Calculated properties

At the r²SCAN level, Ho₂ScNi₂ in R3̄ shows a shear modulus of 9 GPa and a Young's modulus of 25 GPa.
At the r2SCAN+rVV10 level, ScTiSb in I4/mmm shows a shear modulus of 54 GPa and a Young's modulus of 137 GPa.
According to r²SCAN, Co3Ni2AuTe2 in P3m1 has a shear modulus of 8 GPa and a Young's modulus of 22 GPa.
According to r²SCAN, ZrTiN₂ in R3̄m has a shear modulus of 168 GPa and a Young's modulus of 418 GPa.
At the r²SCAN level, Hg₄Hf₅N₄ in R3̄m shows a shear modulus of 28 GPa and a Young's modulus of 78 GPa.
At the r2SCAN+U level, K₂Ni₂C₆O₁₅ in R3̄c shows a shear modulus of 12 GPa and a Young's modulus of 32 GPa.
According to r²SCAN, NaMgZnBeScSe5 in P1 has a shear modulus of 33 GPa and a Young's modulus of 82 GPa.
At the r²SCAN level, Ni₂BeSi in Fm3̄m shows a shear modulus of 81 GPa and a Young's modulus of 217 GPa.